DFT results

Q: What does r2SCAN+rVV10 give for the reaction SbH3(g) → SbH2* + H* (dissociative adsorption) at neighbouring atoms of two dimers in one row (bare Ge and bare Ge) on 2×1 reconstruction of the clean Ge(001) surface (surface cell area 2.56 nm²)?
A: The R(Sb-Ge) in the transition-state geometry, new bond is 2.65 angstrom, the R(H-Ge) in the transition-state geometry, new bond is 1.97 angstrom, the R(Sb-H) in the transition-state geometry, bond broken is 1.91 angstrom and the lower bound on the imaginary mode frequency at the first-order saddle point is 627 cm⁻¹.